{"formula": "amorphous-phase InGaZnO4", "case": "In atom (bonded to 4 O and 1 H; to 5 O without the defect; 2.04 Å from the defect) at an O vacancy holding one H (charge +1; as H on metal; the missing O was bonded to 1 In and 3 Zn; nearest metals Zn at 1.9 Å, Zn at 2.0 Å, In at 2.0 Å, Zn at 2.8 Å and Zn at 3.3 Å)", "xc": "LAK on r²SCAN geometries", "remark": "such values missed their lab check, which had only other elements; a learned potential made the glass; includes a lasting rearrangement of the glass", "C_Q (e²qQ/h) of ¹¹⁵In [MHz]": 214}